Computed values

Compound  Space group  System  Functional  Remark  Result
Ca2Ni  Pnma  (010) surface, 3.9 Å film  hybrid DFT (HSE06)  -  density of states within about 0.2 eV of the Fermi level 0.564 states/eV per atom
ScPtNiGa  P-6m2  -  BEEF-vdW  -  density of states within about 0.2 eV of the Fermi level 0.650 states/eV per atom
TaNb4CN4  I4mm  neutral N monovacancy (site 3 of 4), relative to the pure elements, supercell of 50 atoms  PET-MAD-S 1.6 (machine-learned potential)  -  defect formation energy 1.58 eV
MgFeRhPt  F-43m  -  DFT (r2SCAN)  -  energy of formation -0.49 eV/atom
FeInGaO4  Imma  neutral antisite Ga on the Fe sublattice, 28 atoms/cell  DFT (r2SCAN)  -  mean outward shift of the defect site's first shell of neighbours -0.103 Å; largest shift of a host atom 0.106 Å
MnRhNiGa  F-43m  -  DFT (PBEsol)  -  density of states within about 0.4 eV of the Fermi level 0.585 states/eV per atom; spin polarisation near the Fermi level -12.86 %; largest spin moment on one atom 3.476 μB
T′-La2CuO4  I4/mmm  Ti substituting for La, 1 in 10  hybrid DFT (HSE06)  -  density of states within about 0.4 eV of the Fermi level 0.072 states/eV per atom
ordered ScSe0.2S0.8  R-3m  Cl replacing Se, 1/4 substitution  DFT (PBEsol)  -  substitution energy 0.67 eV
Ti4RuAg  P4/mmm  -  DFT (PBEsol)  -  volume 15.8 Å³/atom
BaPtSi3  I4mm  neutral Pt monovacancy, relative to the pure elements, supercell of 25 atoms  hybrid DFT (HSE06)  doubtful: it includes the strain energy of another functional's geometry  defect formation energy 3.61 eV
Al3BNAs3  P1  -  DFT (r2SCAN)  -  density of states within about 0.4 eV of the Fermi level 0.042 states/eV per atom
ThP2S6(101) surface  P42/m  11.3 Å thick  hybrid DFT (HSE06)  -  electron affinity 4.00 eV
ordered CdS0.8Se0.2(100) surface  I-4  9.3 Å thick  hybrid DFT (HSE06)  -  mean distance to the nearest neighbour 2.429 Å; distance between the film's outermost nuclei 8.996 Å; shortest distance between two atoms 2.327 Å
CaTaN2(10-10) surface  R-3m  5.4 Å thick  r2SCAN+SOC  -  density of states within about 0.2 eV of the Fermi level 0.330 states/eV per atom
Ba4SnPbBi5  Pm  -  SG4  -  computed band gap 0.00 eV
MgYAu4Al2  R-3m  neutral Mg monovacancy, relative to the pure elements, supercell of 32 atoms  hybrid DFT (HSE06)  doubtful: it includes the strain energy of another functional's geometry  defect formation energy 0.98 eV
SnSiTe3  P-31m  -  r2SCAN+rVV10  -  energy of formation -0.19 eV/atom
Ni2CuTeS5  Cm  -  r2SCAN+rVV10  doubtful: it includes the strain energy of another functional's geometry  energy of formation -0.25 eV/atom
Cr3Rh5  Amm2  -  SevenNet-l3i5 (machine-learned potential)  -  shear modulus (Hill average) 62.20 GPa; Young's modulus (Hill average) 171.1 GPa; Poisson's ratio (Hill average) 0.376; longitudinal speed of sound in a polycrystal 5.486 km/s; transverse speed of sound in a polycrystal 2.448 km/s; elastic Debye temperature 346.1 K
ZrSnO4(001) surface  C2/c  5.7 Å thick  hybrid DFT (HSE06)  -  electron affinity 3.15 eV
BaCaGe  Pnma  -  PET-OMAD-S (machine-learned potential)  -  energy of formation -0.61 eV/atom
Mg2Y3Au3Zn  Amm2  (010) surface, 13.0 Å film  BEEF-vdW  -  density of states within about 0.2 eV of the Fermi level 0.852 states/eV per atom
Ru4CoAl5  P4/mmm  (110) surface, 8.3 Å film  r2SCAN+rVV10  doubtful: it includes the strain energy of another functional's geometry  surface energy 2.71 J/m2
YHOSe  P21/m  (100) surface, 15.4 Å film  DFT (PBEsol)  -  ionization energy 5.21 eV